Calculations on an O vacancy near the interface of HfO2 on GaN(0001) (3.7 Å into the amorphous HfO2 from interface 1, the Ga face, (0001), of GaN against HfO2, at a site bonded to 3 Hf, Fermi level at the VBM of GaN, against O2 molecules) with HISS (remark: one site in one model; not checked against measurements) yield an E_form(q = 0) of 6.64 eV.